Computed values

| compound | symmetry | case | method | remark | result |
|---|---|---|---|---|---|
| alpha-quartz SiO2 | P3221 | Mg on Si's site next to interstitial Li, charge -1, atom: Li with 4 O at 1.86 to 2.06 Å, part of the defect | HSE06 ΔSCF on r2SCAN geometries | such values missed their lab check, which had only other elements | Li 1s core-level shift with respect to the lithium interstitial in the +1 charge state -3.06 eV |
| GaN | - | nearest-neighbor Li(Ga)–V(N) pair, charge -1, atom: Li with 3 N at 1.95 Å, part of the defect | r2SCAN ΔSCF | such values missed their lab check, which had only other elements | Li 1s core-level binding energy shift relative to substitutional Li on the Ga site in charge state -2 0.96 eV; initial-state term of ΔE_B(Li 1s) (reference: Li on the Ga site, defect charge -2) 0.99 eV; final-state component of the Li 1s CLS (vs. Li_Ga with q = -2) -0.03 eV |
| bromellite (BeO) | - | nearest-neighbor Li(Be)–V(O) pair, charge +1, atom: Li with 3 O at 1.77 to 1.80 Å, part of the defect | PBEsol ΔSCF on r2SCAN geometries | such values missed their lab check, which had only other elements | Li 1s core-level binding energy shift relative to substitutional Li on the Be site in charge state -1 2.37 eV |
| β-Ga2O3 | C2/m | Zn on Ga's site next to interstitial Li, charge 0, on the Ga site with 6 O at 1.94 to 2.07 Å, atom: Li with 4 O at 1.81 to 2.11 Å, 1 Zn at 2.25 Å and 1 Ga at 2.33 Å, part of the defect | PBEsol ΔSCF on r2SCAN geometries | such values missed their lab check, which had only other elements | Li 1s core-level binding energy shift relative to substitutional Li on the Ga site in charge state -2 1.25 eV |